First-principles data

Within r2SCAN+rVV10, Ag₂MgSiSe₄ (space group Pc, no. 7) is found to have a ΔEf of -0.60 eV/atom. SrLaMgSbO₆ (space group Pc, no. 7) was studied in r2SCAN meta-GGA, where its ΔEf equals -2.86 eV/atom.